magnesium metasilicate post-perovskite, In-for-Si substitution (In_Si), site fraction 1/12 / HISS (remark: doubtful: the cell isn't fully relaxed) / calculated widest DOS gap near the Fermi level E_F: 7.317 eV / calculated E_LUMO − E_HOMO: 0.143 eV / total spin magnetic moment of the cell: 1 Bohr magnetons / largest single-site spin moment (m_max): 0.154 Bohr magnetons; vs observed: undoped MgSiO3 (enstatite, Pbca): band gap 8.8 eV (300 K, normal-incidence specular reflectance)
LaRhAgGa2 [P4/nmm, No. 129] / r2SCAN / lattice constant a: 4.359 Å / cell length c: 10.55 Å / mass per unit volume: 8.102 g/cc / mean nearest-neighbour (NN) spacing: 2.699 Å / shortest nearest-neighbor distance: 2.475 Å